BAs (F-43m), Frank partial of vacancy type, Burgers vector 1/3⟨111⟩, line along ⟨110⟩, fault plane (111), core structure: 5/7 ring, with every atom fourfold, dipole array with cores 14 Å apart; DFT-r2SCAN (remark: not checked against measurements; the cell has little or no gap, so it may not be converged); shortest B-As bond length at the B core: 1.96 angstrom; d_max(B–As) at the B core: 2.30 angstrom; shortest B-B bond length at the B core: 1.86 angstrom; d_max(B–B) at the B core: 1.89 angstrom